Simulation summary

Crystal, Symmetry, Method, Result
cubic Zn4Ir4Ba3, I-43m, r2SCAN, absolute value of eQV_zz/h at the zinc nucleus 29.4 MHz; highest Zn NQR frequency 8.82 MHz
monoclinic CuMg3La, P21/m, r2SCAN, absolute value of eQV_zz/h at the copper nucleus 15.3 MHz; highest Cu NQR frequency 8.66 MHz
tetragonal CuKCs4O2S, P4/mmm, r2SCAN+rVV10, absolute value of eQV_zz/h at the potassium nucleus 12.3 MHz; highest K NQR frequency 6.17 MHz; main component Vzz of the EFG tensor at Cu -11.1 ×10²¹ V/m²; Cu-site field-gradient asymmetry parameter 0.00; absolute value of eQV_zz/h at the copper nucleus 59.1 MHz; highest Cu NQR frequency 29.5 MHz
Ni2CuZn4, I4/mmm, r2SCAN, absolute value of eQV_zz/h at the copper nucleus 21.6 MHz; highest Cu NQR frequency 10.8 MHz; main component Vzz of the EFG tensor at Zn 6.80 ×10²¹ V/m²; Zn-site field-gradient asymmetry parameter 0.42; absolute value of eQV_zz/h at the zinc nucleus 20.1 MHz; highest Zn NQR frequency 5.83 MHz
tetragonal HgCuCs2Cl6, I4/mmm, r2SCAN+U+rVV10, absolute value of eQV_zz/h at the copper nucleus 55.9 MHz; highest Cu NQR frequency 27.9 MHz
tetragonal ordered Ba0.5Ca0.5Nb2O6, P4/mmm, r2SCAN, absolute value of eQV_zz/h at the calcium nucleus 0.387 MHz; highest Ca NQR frequency 0.083 MHz; main component Vzz of the EFG tensor at Nb 1.22 ×10²¹ V/m²; Nb-site field-gradient asymmetry parameter 0.52; absolute value of eQV_zz/h at the niobium nucleus 9.47 MHz; highest Nb NQR frequency 1.54 MHz
monoclinic CrMgKTe3, P21/m, r2SCAN+rVV10, absolute value of eQV_zz/h at the magnesium nucleus 4.40 MHz; highest Mg NQR frequency 1.29 MHz; main component Vzz of the EFG tensor at Cr 2.23 ×10²¹ V/m²; Cr-site field-gradient asymmetry parameter 0.19; absolute value of eQV_zz/h at the chromium nucleus 8.08 MHz; highest Cr NQR frequency 4.06 MHz
Mg2MnTaO6, P1, r2SCAN+U, absolute value of eQV_zz/h at the tantalum nucleus 1577 MHz; highest Ta NQR frequency 337 MHz
orthorhombic Ga3EuLaO7, Cmm2, r2SCAN, absolute value of eQV_zz/h at the europium nucleus 388 MHz; highest Eu NQR frequency 115 MHz
trigonal ScKGeCl6, P-31c, r2SCAN+rVV10, absolute value of eQV_zz/h at the scandium nucleus 0.425 MHz; highest Sc NQR frequency 0.091 MHz; main component Vzz of the EFG tensor at Ge 0.35 ×10²¹ V/m²; Ge-site field-gradient asymmetry parameter 0.00; absolute value of eQV_zz/h at the germanium nucleus 1.65 MHz; highest Ge NQR frequency 0.275 MHz
tetragonal CrTi4Sb2, I4/mcm, r2SCAN, absolute value of eQV_zz/h at the chromium nucleus 6.84 MHz; highest Cr NQR frequency 3.42 MHz; main component Vzz of the EFG tensor at Sb 11.1 ×10²¹ V/m²; Sb-site field-gradient asymmetry parameter 0.22; absolute value of eQV_zz/h at the antimony nucleus 146 MHz; highest Sb NQR frequency 43.5 MHz
hexagonal CuPtLa, P63/mmc, r2SCAN, absolute value of eQV_zz/h at the copper nucleus 37.3 MHz; highest Cu NQR frequency 18.6 MHz